Computed values

Q: What does r2SCAN with spin–orbit coupling give for LiZrCoSn (space group F-43m)?
A: The valence spin splitting is 0.00 meV, the valence spin splitting coefficient α is 0.09 eV Å, the conduction spin splitting is 0.00 meV and the conduction spin splitting coefficient α is 0.08 eV Å.

Q: What does r2SCAN meta-GGA give for MnAl2SeS3 (space group P1)?
A: The electron mass (at 2° from c) is 1.0 m_e, the electron mass (at 7° from the normal to the ac plane) is 1.9 m_e and the electron mass (at 20° from the normal to the bc plane) is 4.1 m_e.

Task: estimate the r2SCAN meta-GGA result for RbLaTe2O8 (space group C2/c).
Answer: mean Bader charge (Rb) 0.88 e, mean Bader charge (La) 2.27 e, mean Bader charge (Te) 3.41 e and mean Bader charge (O) -1.25 e

Q: What does r2SCAN meta-GGA give for La2Mg4NiIr (space group Amm2)?
A: The volume is 23 Å³/atom.